Calculated properties

A sheet of InNbS3 (+0.75% biaxial strain in its plane) was studied in LDA (remark: doubtful), where its vacuum work function equals 4.5 eV. A two-dimensional (2D) nanosheet of RuCrCl6 was studied in PBEsol, where its vacuum work function equals 6.0 eV. Within PBEsol, a two-dimensional (2D) nanosheet of MoReS4 is found to have a vacuum work function of 4.5 eV. Within PBEsol, a two-dimensional (2D) nanosheet of TaMoSe4 (+1.2% biaxial strain in its plane) is found to have a vacuum work function of 5.5 eV. A two-dimensional (2D) nanosheet of TaMoSeTe3 was studied in PBEsol (remark: doubtful), where its vacuum work function equals 4.9 eV. A two-dimensional (2D) nanosheet of ordered Ta0.5Nb0.5Te2 was studied in PBE, where its vacuum work function equals 5.0 eV. A two-dimensional (2D) nanosheet of TiSSe was studied in HSE03 (remark: doubtful: this k-mesh is coarse for a metal), where its vacuum work function equals 5.3 eV.